Calculated properties

DFT-PBEsol gives Hf$_4$SiC$_2$As (P$\bar{6}$m2, hexagonal) a density of states within about 0.2 eV of the Fermi level of 0.335 states/eV per atom, a shear modulus (Hill average) of 114.0 GPa, a Young's modulus (Hill average) of 281.1 GPa, an elastic constant C11 of 293.5 GPa, an elastic constant C12 of 86.38 GPa and an elastic constant C13 of 128.3 GPa.